First-principles data

the reaction O2* → 2 O* on Rh(111) precovered with 1.3 (Cp) per nm², 1.57 nm² cell; harmonic transition-state theory on rev-vdW-DF2 (remark: this method missed its lab check on clean surfaces' barriers); 200 °C forward rate constant, log10(k/s⁻¹) 12.5; 300 °C forward rate constant, log10(k/s⁻¹) 12.6; 400 °C forward rate constant, log10(k/s⁻¹) 12.7; log10(k_rev/s⁻¹) at 300 °C, per site at unit coverages -9.8
SiBr2Cl_ads → SiBr2_ads + Cl_ads on silicon-terminated NbSi2(10-12); harmonic transition-state theory on rev-vdW-DF2 (remark: this method missed its lab check on barriers); 200 °C forward rate constant, log10(k/s⁻¹) 10.3; 300 °C forward rate constant, log10(k/s⁻¹) 10.7; 400 °C forward rate constant, log10(k/s⁻¹) 10.9; log10(k_rev/s⁻¹) at 300 °C, per site at unit coverages 7.9
release of N,N'-dimethylacetamidinate from adsorbed Al(Me-amd)Cl2 as Me-amd*, leaving AlCl2*, on Al/Co-terminated CoAl(110), Me-amd: N,N'-dimethylacetamidinate; harmonic transition-state theory on rev-vdW-DF2 (remark: this method missed its lab check on barriers); 200 °C forward rate constant, log10(k/s⁻¹) 11.1; 300 °C forward rate constant, log10(k/s⁻¹) 11.4; 400 °C forward rate constant, log10(k/s⁻¹) 11.7; log10(k_rev/s⁻¹) at 300 °C, per site at unit coverages 11.3; log10 of the reactive uptake coefficient per gas-surface collision at T = 300 °C 0.0
CCHN(ads) → CHC(ads) + N(ads) on NiAl(110) with mixed Al/Ni termination; harmonic transition-state theory on rev-vdW-DF2 (remark: this method missed its lab check on barriers); 200 °C forward rate constant, log10(k/s⁻¹) 0.1; 300 °C forward rate constant, log10(k/s⁻¹) 2.5; 400 °C forward rate constant, log10(k/s⁻¹) 4.2; log10(k_rev/s⁻¹) at 300 °C, per site at unit coverages 0.9
decomposition of adsorbed cyclo[C(CH2CH3)(SiI2)CHCHCHCH] to surface-bound ethylcyclopentadienyl and SiI2 on the silicon-terminated (011) face of IrSi (lattice constants b < a < c); harmonic transition-state theory on optB88-vdW//rev-vdW-DF2 (remark: the same calculation in rev-vdW-DF2 missed its lab check on barriers; a lower path, on which other bonds change too, may exist); 200 °C forward rate constant, log10(k/s⁻¹) 3.6; 300 °C forward rate constant, log10(k/s⁻¹) 5.4; 400 °C forward rate constant, log10(k/s⁻¹) 6.7; log10(k_rev/s⁻¹) at 300 °C, per site at unit coverages 4.7
surface reaction cyclo[CCCHCHCHCH](a) → CCHCHCHCHC(a) on the Ru(0001) facet; harmonic transition-state theory on r2SCAN+rVV10//rev-vdW-DF2 (remark: the same calculation in rev-vdW-DF2 missed its lab check on barriers); 200 °C forward rate constant, log10(k/s⁻¹) 5.1; 300 °C forward rate constant, log10(k/s⁻¹) 6.5; 400 °C forward rate constant, log10(k/s⁻¹) 7.5; lg(k_rev/s⁻¹) at 300 °C -2.9
reaction Rh(Cp)* → Rh(cyclo[CCHCHCHCH])* + H* on Al/Rh-terminated RhAl(110); harmonic transition-state theory on RPBE//rev-vdW-DF2; 200 °C forward rate constant, log10(k/s⁻¹) -3.5; 300 °C forward rate constant, log10(k/s⁻¹) -0.7; 400 °C forward rate constant, log10(k/s⁻¹) 1.2; log10(k_rev/s⁻¹) at 300 °C, per site at unit coverages 7.6
reaction Mo(N(CH3)2)3(NH2)* → Mo(N(CH3)2)3* + NH2* on Mo/N-terminated β-Mo2N(001); harmonic transition-state theory on r2SCAN+rVV10//rev-vdW-DF2 (remark: the same calculation in rev-vdW-DF2 missed its lab check on barriers); 200 °C forward rate constant, log10(k/s⁻¹) 8.4; 300 °C forward rate constant, log10(k/s⁻¹) 9.3; 400 °C forward rate constant, log10(k/s⁻¹) 10.0; log10(k_rev/s⁻¹) at 300 °C, per site at unit coverages 5.8
the reaction CH2CHCH* → C2H2* + CH2* on Ni-terminated δ-Ni2Si(100) (axes b < a < c); harmonic transition-state theory on rev-vdW-DF2 (remark: this method missed its lab check on barriers; the surface itself rearranges); 200 °C forward rate constant, log10(k/s⁻¹) 0.7; 300 °C forward rate constant, log10(k/s⁻¹) 2.7; 400 °C forward rate constant, log10(k/s⁻¹) 4.2; log10(k_rev/s⁻¹) at 300 °C, per site at unit coverages 7.2
SiH2I* → SiH2* + I* step on the Si-terminated RhSi(011) slab (MnP prototype, axes b < a < c); harmonic transition-state theory on rev-vdW-DF2 (remark: this method missed its lab check on barriers); 200 °C forward rate constant, log10(k/s⁻¹) 11.6; 300 °C forward rate constant, log10(k/s⁻¹) 11.8; 400 °C forward rate constant, log10(k/s⁻¹) 12.0; log10(k_rev/s⁻¹) at 300 °C, per site at unit coverages 10.7
reaction chd* → cyclo[CH2CHCHCHCHCH]* + H* on Mo(110) precovered with 10.7 H per nm², 1.12 nm² cell, chd: 1,3-cyclohexadiene; harmonic transition-state theory on optB88-vdW//rev-vdW-DF2 (remark: the same calculation in rev-vdW-DF2 missed its lab check on clean surfaces' barriers; may be too fast, as any rise to the separated fragments isn't counted); 200 °C forward rate constant, log10(k/s⁻¹) 11.4; 300 °C forward rate constant, log10(k/s⁻¹) 11.7; 400 °C forward rate constant, log10(k/s⁻¹) 11.9
reaction CoCp(CO)* → Co(CO)* + (Cp)* on Co/Si-terminated CoSi(100); harmonic transition-state theory on optB88-vdW//rev-vdW-DF2 (remark: the same calculation in rev-vdW-DF2 missed its lab check on barriers); 200 °C forward rate constant, log10(k/s⁻¹) 1.0; 300 °C forward rate constant, log10(k/s⁻¹) 3.2; 400 °C forward rate constant, log10(k/s⁻¹) 4.8; log10(k_rev/s⁻¹) at 300 °C, per site at unit coverages 9.8
CH3CH(CH3)CH3_ads → CH3C(CH3)CH3_ads + H_ads on aluminum-terminated RuAl(100); harmonic transition-state theory on optB88-vdW//rev-vdW-DF2 (remark: the same calculation in rev-vdW-DF2 missed its lab check on barriers); 200 °C forward rate constant, log10(k/s⁻¹) -4.1; 300 °C forward rate constant, log10(k/s⁻¹) -1.4; 400 °C forward rate constant, log10(k/s⁻¹) 0.6; log10(k_rev/s⁻¹) at 300 °C, per site at unit coverages -0.6; log10 of the reactive uptake coefficient per gas-surface collision at T = 300 °C -12.8
reaction Cu(acac)2* → Cu(acac)* + acac* on Al-terminated θ-CuAl2(001) precovered with 5.5 C2H5 per nm², 1.83 nm² cell, acac: acetylacetonate; harmonic transition-state theory on r2SCAN+rVV10//rev-vdW-DF2 (remark: the same calculation in rev-vdW-DF2 missed its lab check on clean surfaces' barriers; the surface itself rearranges; it may split as it lands; the layer rearranges into a higher form than its reference, and a lower one may exist; getting through the layer probably has a higher barrier; may be too fast, as any rise to the separated fragments isn't counted); 200 °C forward rate constant, log10(k/s⁻¹) 8.2; 300 °C forward rate constant, log10(k/s⁻¹) 8.4; 400 °C forward rate constant, log10(k/s⁻¹) 8.6
the reaction SiCl2CH3* → CH3* + SiCl2* on Ir(111); harmonic transition-state theory on rev-vdW-DF2 (remark: this method missed its lab check on barriers); 200 °C forward rate constant, log10(k/s⁻¹) 5.8; 300 °C forward rate constant, log10(k/s⁻¹) 6.9; 400 °C forward rate constant, log10(k/s⁻¹) 7.7; log10(k_rev/s⁻¹) at 300 °C, per site at unit coverages 4.7
the reaction SiH4* + F* → SiH3* + HF* on Si-terminated tetragonal WSi2(112); harmonic transition-state theory on r2SCAN+rVV10//rev-vdW-DF2 (remark: the same calculation in rev-vdW-DF2 missed its lab check on barriers); log10 k_fwd (s⁻¹ per site, unit coverages) at 200 °C -9.5; log10 k_fwd (s⁻¹ per site, unit coverages) at 300 °C -5.9; log10 k_fwd (s⁻¹ per site, unit coverages) at 400 °C -3.3; log10(k_rev/s⁻¹) at 300 °C, per site at unit coverages 2.7